Computed values

Calculations on CoIrGe2 (Pmn21) with DFT-r2SCAN yield an average volume per atom of 14.4 Å3/atom. With r2SCAN+rVV10, we obtain for trigonal Mo$_{3}$HfSe$_{2}$Te$_{6}$ (P3m1) (remark: without LO-TO splitting) a highest phonon wavenumber at q = 0 (without LO–TO splitting) of 306 cm⁻¹. Calculations on Cd2GeSiN4 (I-4) with GAM yield a Hill-averaged shear modulus G$_{H}$ of 80.27 GPa, a polycrystalline Young's modulus (Hill) of 202.7 GPa, a C$_{11}$ of 239.2 GPa, a C$_{12}$ of 86.97 GPa and a C$_{13}$ of 114.6 GPa. With DFT-PBEsol, we obtain for Au (Fm-3m) (+1.5% biaxial strain in the (111) plane) a phonon-limited in-plane resistivity ρ$_{ab}$ at 300 K of 2.607 micro-ohm cm, a phonon-limited resistivity along the c axis at 300 K of 2.380 micro-ohm cm, a dimensionless electron–phonon coupling λ$_{el}$-ph of 0.176 and an electron MFP at 300 K of 34.66 nm. As measured, unstrained Au (Fm-3m) has a resistivity of 2.35 μΩ cm (bulk), a resistivity of 2.3 μΩ cm (bonding wire) and an electron–phonon coupling constant of 0.13 (femtosecond pump-probe reflectivity).